DFT results

crystal	symmetry	functional	volume per atom [Å3/atom]
Sn2PtS2Se4	Cm, no. 8	PET-OMAD-S+D3(BJ) (machine-learned potential)	21
ordered Ga0.4Al0.6As0.6Sb0.4	R3m, no. 160	DFT-PBEsol	25